First-principles data

[r2SCAN+rVV10] tetragonal (P42/nmc) Hf0.5Zr0.5O2 with Si on 6.25% of the cation sites, clamped to the polar phase's (111) plane at +3% biaxial strain, in its own lowest orientation, one quasi-random Hf15Zr15Si2O64 cell (remark: the tetragonal cell is distorted, and is tetragonal only on average): effective CN of Si = 4.0, mean bond length at Si sites = 1.663 Å, effective CN of Hf = 6.1, mean bond length at Hf sites = 2.115 Å, effective CN of Zr = 6.6, mean bond length at Zr sites = 2.152 Å
[r2SCAN+rVV10] tetragonal ZrO₂:Si (P42/nmc, Si at 6.25% of cations), clamped to the polar phase's (001) plane at +2% biaxial strain, in its own lowest orientation, one quasi-random Zr30Si2O64 cell (remark: the tetragonal cell is distorted, and is tetragonal only on average): effective CN of Si = 4.0, mean bond length at Si sites = 1.673 Å, effective CN of Zr = 6.1, mean bond length at Zr sites = 2.135 Å, effective CN of O = 2.8, mean bond length at O sites = 2.077 Å